Simulation summary

As measured, KN3 (body-centred tetragonal, I4/mcm) has a density of 2.04 g/cm³. r2SCAN predicts that KN3 (R-3m, rhombohedral) has a ρ_calc of 2.02 g/cc and an E_coh of 3.94 eV/atom.
r2SCAN+U gives Sr2FeCrO5 (Ima2, orthorhombic) a ρ_calc of 5.02 g/cc.
r2SCAN predicts that TmMnGe (Pnma) has a ρ_calc of 8.58 g/cc, an energy relative to competing phases of -17 meV per atom and a total density of states (TDOS) at EF of 0.56 per eV per atom.
r2SCAN predicts that W8B6C5 (R-3m, rhombohedral) has a ρ_calc of 13.99 g/cc, an energy relative to competing phases of 27 meV per atom, an E_coh of 7.56 eV/atom and a total density of states (TDOS) at EF of 0.13 per eV per atom.